the aqueous reaction CH3C(O)OOH + SiF3(AsH2) → CH3COOH + SiF3(OAsH2) (undissociated molecules at 1 mol/L in pure water, no explicit solvent) was studied in DLPNO-CCSD(T)/CBS//B3LYP-D4 plus ωB97M-V/SMD solvation (remark: checked against only a few measurements), where its Gibbs energy of reaction at 25 °C equals -398.6 kJ/mol.